First-principles data

The N interstitial in 3C-silicon carbide was studied in DFT-r2SCAN, where its nearest-neighbour distance dNN of N (neighbour: C), charge 0 equals 1.39 angstrom.